According to r²SCAN, one impact of a neutral 25 eV Cl atom on rearranged form of amorphous Si3N4 with NH2 and NH (incident along the normal, on a line that passes 1.12 Å from N 4.2 Å below the top and 0.41 Å from Si 5.2 Å below the top, slab at 0 K, at the moment of the greatest force on the projectile) (remark: not checked against measurements; one trajectory, not a mean; a learned potential made the glass) has a potential energy (relative to the slab at rest and the projectile far away) of 10.88 eV.

According to PBEsol on r²SCAN geometries, one impact of a neutral 25 eV Ar atom on α-quartz SiO₂(0001) (9.7 geminal silanols per nm²) with 9.7 OH per nm² replaced by F (normal incidence, b(F) = 1.19 Å and b(Si) = 1.39 Å, with F 1.3 Å above the top and Si at it, T_s = 0 K, taken at maximum projectile force) (remark: not checked against measurements; one trajectory, not a mean) has a potential energy (relative to the slab at rest and the projectile far away) of 4.85 eV.

At the r²SCAN+rVV10 on r²SCAN geometries level, one impact of a neutral 35 eV Ar atom on clean amorphous Al₂O₃ surface (perpendicular impact 0.1 Å from the topmost atom (O), trajectory 0.10 Å from O at the top and 1.49 Å from Al at −0.5 Å relative to the top, substrate T = 0 K, at the time of greatest force on the projectile) (remark: not checked against measurements; one trajectory, not a mean; a learned potential made the glass) shows a potential energy (relative to the slab at rest and the projectile far away) of 12.39 eV.

According to PBEsol on r²SCAN geometries, one impact of a neutral 25 eV Ar atom on Si(100)-(2×1), with one OH and one H on each dimer, and every OH on the same side of the row, after 3.4 exchanges per nm² of OH for Cl (impinging normally, impact parameters 1.39 Å (Cl, 1.9 Å above the top) and 1.74 Å (Si, 0.1 Å below the top), slab 0 K, at the peak-force instant for the projectile) (remark: not checked against measurements; one trajectory, not a mean) has a potential energy (relative to the slab at rest and the projectile far away) of 5.81 eV.